Computed values

At the r2SCAN level, PbCdO3 (Pnma, orthorhombic) shows an energy spacing of the two uppermost valence bands of 0.00 eV.
According to r²SCAN+rVV10, Rb3ScSb2Te6 (C2/m, monoclinic) has an energy spacing of the two uppermost valence bands of 0.32 eV.